Q: What does SCAN+rVV10 give for a neutral K vacancy in KSO4 [P-1] (24-atom cell)?
A: The net magnetic moment of the simulation cell (spin only) is 1 Bohr magnetons and the largest local spin magnetic moment μ_spin is 0.385 Bohr magnetons.